DFT results

K4Os2OCl10 (space group No. 139) | r²SCAN+rVV10 | quadrupole coupling size (O) 0.280 MHz | highest NQR line (O) 0.084 MHz
Sr2Cu4AuAs3 (space group No. 115) | r²SCAN | quadrupole coupling size (Au) 305 MHz | highest NQR line (Au) 153 MHz
K2YbHgF6 (space group No. 5) | r²SCAN | quadrupole coupling size (Hg) 45.4 MHz | highest NQR line (Hg) 23.8 MHz
MnNi14Ir (space group No. 38) | r²SCAN | quadrupole coupling size (Ir) 30.7 MHz | highest NQR line (Ir) 15.6 MHz
MgMnPt4Al2 (space group No. 166) | r²SCAN | quadrupole coupling size (Mn) 0.520 MHz | highest NQR line (Mn) 0.156 MHz
Ta3IrAl2C (space group No. 227) | r²SCAN | quadrupole coupling size (Ir) 200 MHz | highest NQR line (Ir) 100 MHz
RbAcHgSe3 (space group No. 11) | r²SCAN+rVV10 | quadrupole coupling size (Hg) 139 MHz | highest NQR line (Hg) 70.5 MHz
Ti2Mn2Ir2GaGe (space group No. 115) | r²SCAN | quadrupole coupling size (Ir) 126 MHz | highest NQR line (Ir) 66.7 MHz
CaPt2AuO6 (space group Cmmm) | r²SCAN | quadrupole coupling size (Au) 411 MHz | highest NQR line (Au) 206 MHz
MgAuZn11 (space group C2/m) | r²SCAN | quadrupole coupling size (Au) 102 MHz | highest NQR line (Au) 52.3 MHz
Na2MgIrO4 (space group No. 10) | r²SCAN | quadrupole coupling size (Ir) 282 MHz | highest NQR line (Ir) 156 MHz
TiHg2Cd (space group No. 123) | r²SCAN | quadrupole coupling size (Hg) 175 MHz | highest NQR line (Hg) 87.8 MHz
La3IrAl3Sn2 (space group P-62m) | r²SCAN | quadrupole coupling size (Ir) 42.3 MHz | highest NQR line (Ir) 21.1 MHz
Mg3Pd2Au (space group No. 123) | r²SCAN | quadrupole coupling size (Au) 15.1 MHz | highest NQR line (Au) 7.55 MHz
Y3Pt2AuIn3 (space group P-62m) | r²SCAN | quadrupole coupling size (Au) 202 MHz | highest NQR line (Au) 101 MHz
ZrAuAl2 (space group Cmcm) | r²SCAN | quadrupole coupling size (Au) 277 MHz | highest NQR line (Au) 151 MHz
LaAuSn2 (space group No. 11) | r²SCAN | quadrupole coupling size (Au) 227 MHz | highest NQR line (Au) 116 MHz
BaIr2Ga3 (space group No. 63) | r²SCAN | quadrupole coupling size (Ir) 446 MHz | highest NQR line (Ir) 224 MHz
Ca3Ni6IrB2 (space group No. 166) | r²SCAN | quadrupole coupling size (Ir) 723 MHz | highest NQR line (Ir) 362 MHz | field gradient Vzz (B) -0.39 ×10²¹ V/m²
NaBa3Ir2O9 (space group P63/mmc) | r²SCAN | quadrupole coupling size (Ir) 291 MHz | highest NQR line (Ir) 146 MHz
MgIrAs (space group No. 62) | r²SCAN | quadrupole coupling size (Ir) 287 MHz | highest NQR line (Ir) 157 MHz
ordered CsHg0.5Zn1.5F6 (space group No. 12) | r²SCAN | quadrupole coupling size (Hg) 98.6 MHz | highest NQR line (Hg) 51.1 MHz
Ba2Ag6AuZn (space group C2/m) | r²SCAN | quadrupole coupling size (Au) 388 MHz | highest NQR line (Au) 196 MHz
CaIrGe2Si (space group No. 107) | r²SCAN | quadrupole coupling size (Ir) 66.0 MHz | highest NQR line (Ir) 33.0 MHz